compound & space group & method & result \\
\hline
Ni2Pd5 & I4/mmm & r2SCAN & μ_0M_s 0.39 T; P(E_F) -64 % \\
BaBi2O6 & P-31m & r2SCAN & absolute value of the nuclear quadrupole coupling constant of bismuth 92.8 MHz; highest nuclear quadrupole resonance frequency of bismuth 15.5 MHz; zz component of the O electric-field-gradient tensor in its principal axis system -10.1 ×10²¹ V/m²; O-site field-gradient asymmetry parameter 0.82; absolute value of the nuclear quadrupole coupling constant of oxygen 6.25 MHz; highest nuclear quadrupole resonance frequency of oxygen 1.70 MHz \\
NaPu2F8 & P-1 & r2SCAN & computed band gap including spin-orbit coupling 0.00 eV \\
Y4UAs5 & I4/m & r2SCAN & magnetic moment per atom 0.3 μ_B/atom \\
Sc6NbIn5 & Cmmm & r2SCAN & volume-normalised absorption cross-section of a small spherical particle in water over 400–700 nm 14 μm²/μm³; volume-normalised absorption cross-section of a small spherical particle in water over 700–1350 nm 4.6 μm²/μm³ \\
SrEuCu2S2F2 & P4mm & r2SCAN & basal-plane hole effective mass 47 m₀ \\
Cs2KUCl6 & Fm-3m & r²SCAN+U & magnitude of the spin contribution to the uranium magnetic moment in the presence of SOC 2.60 μ_B; net spin moment μ_S from a spin-orbit calculation 2.90 μB per formula unit \\
LaAlGe (lanthanum aluminum germanide) & P63/mmc & r2SCAN & partial DOS of La 5d states at E_F per eV and La atom 0.32; partial DOS of La 4f states at E_F per eV and La atom 0.11; partial DOS of Al 3p states at E_F per eV and Al atom 0.13; partial DOS of Ge 4s states at E_F per eV and Ge atom 0.055; partial DOS of Ge 4p states at E_F per eV and Ge atom 0.11 \\